Calculated properties

| crystal | space group | system | theory | out-of-plane strain ε<sub>⊥</sub> for the (0001) orientation [%] |
|---|---|---|---|---|
| HfSnO<sub>3</sub> | R-3 | (0001) biaxial strain, ε = -1.5% | r2SCAN+rVV10 | 1.352 |
| GeSi<sub>9</sub> | R3m | (0001) biaxial strain, ε = -1.5% | DFT-PBE | 0.618 |
| phenacite-type Ge<sub>3</sub>N<sub>4</sub> | - | (0001) biaxial strain, ε = -4.5% | DFT-PBEsol | 2.808 |
| B8 AlP | - | (0001) biaxial strain, ε = -0.5% | DFT-PBEsol | 0.237 |
| AuCuSn2 | P-3m1 | -0.8% biaxial strain in the (0001) plane | DFT-PBE | 0.567 |
| LiI | P6<sub>3</sub>mc | (0001) biaxial strain, ε = -2.25% | DFT-PBEsol | 2.258 |
| 1T-HfSe<sub>2</sub> | - | (0001) biaxial strain, ε = -1.5% | PBE+D3(BJ) | 0.559 |
| Mo<sub>3</sub>WSe<sub>8</sub> | P-6m2 | (0001) biaxial strain, ε = +1% | rev-vdW-DF2 | -0.456 |
| MgZnO2 | P3m1 | +2.4% biaxial strain in the (0001) plane | DFT-PBE | -2.767 |
| h-BN | - | (0001) biaxial strain, ε = -1% | rev-vdW-DF2 | -0.158 |
| MoN | P63/mmc | +2% biaxial strain in the (0001) plane | DFT-PBEsol | -1.057 |
| CoNi3Al4 | R-3m | +1.5% biaxial strain in the (0001) plane | DFT-PBEsol | -0.716 |
| Ni<sub>2</sub>Zr<sub>3</sub>CoSi<sub>3</sub> | P3m1 | (0001) biaxial strain, ε = -2% | DFT-PBE | 2.637 |
| MoHfLi<sub>2</sub>O<sub>6</sub> | R3 | (0001) biaxial strain, ε = -1.6% | DFT-PBEsol | 0.448 |
| 4H-SiC | P63mc | +2.4% biaxial strain in the (0001) plane | DFT-PBE | -0.426 |
| CdHgCs<sub>4</sub>Te<sub>2</sub> | R-3m | (0001) biaxial strain, ε = -1% | DFT-PBE | 0.515 |